Formula  Space group  Functional  Result
HgTl3  Pm-3m  r²SCAN, from the Fermi surface  ⟨ωp⟩ 8.71 eV
GaGe2SbTe6  P-31c, trigonal  r²SCAN+rVV10  mass per unit volume 5.90 g/cm³; decomposition energy (negative if stable) 30 meV per atom; cohesive energy per atom 3.03 eV per atom
Nb4SeS3  P-6m2, hexagonal  PBEsol  net magnetization 0.0 μB per atom
Tc2Os3C  P-3m1, trigonal  r²SCAN  mass per unit volume 17.06 g/cm³; decomposition energy (negative if stable) 44 meV per atom; cohesive energy per atom 7.45 eV per atom; total density of states (TDOS) at EF 0.45 per eV per atom
Cu3AlS4 (110)  I-42m, tetragonal  r²SCAN  γ_surf 0.6 J/m2
Fe9Sn (100)  P4/m, tetragonal  r²SCAN  WF 4.5 eV
delafossite CuAlO2  R-3m  r²SCAN+U, from the elastic constants  compressional wave speed in the polycrystal 7.60 km s⁻¹; transverse elastic wave velocity vt of the polycrystalline material 4.03 km s⁻¹; ΘD (elastic) 599 K
Na9RhSi6O18  Pc, monoclinic  r²SCAN+rVV10  G 59 GPa; Young modulus 149 GPa
AlVTe2O8 (100)  P21/c, monoclinic  r²SCAN+D4  γ_surf 0.3 J/m2
ZnGaGeN3  P21, monoclinic  r²SCAN  mass per unit volume 6.09 g/cm³; decomposition energy (negative if stable) 3 meV per atom; cohesive energy per atom 4.20 eV per atom
Co7Pt6 (20-25)  R-3m, rhombohedral  r²SCAN  γ_surf 2.0 J/m2
Mn5Fe4Ge2Se5  I4/mmm, tetragonal  r²SCAN  mean atomic volume 18 Å^3/atom